First-principles data

Task: estimate the r2SCAN meta-GGA result for Te on As's site next to Zn on Ga's site in zinc-blende GaAs (F-43m) (charge 0, atom: Te with 3 Ga at 2.65 Å and 1 Zn at 2.68 Å, part of the defect).
Answer: ground-state q_Bader(Te) -0.50 e

Q: What does r2SCAN meta-GGA give for a Bi dopant on a Cd site in sphalerite-type cadmium telluride (in the q = +1 charge state)?
A: The mean Bader charge on 4 Te atoms at 3.0 Å from the defect centre is -0.58 e and the mean Bader charge on 11 Cd atoms at 4.7 Å from the defect centre is 0.59 e.